{"formula": "Ti", "sg": "P63/mmc", "case": "Li_{i} migration", "xc": "PBEsol on r²SCAN geometries", "remark": "the same calculation in r2SCAN missed its lab check; a lower path may be missing", "energy of the highest transition state relative to the substitutional impurity [eV]": 2.02}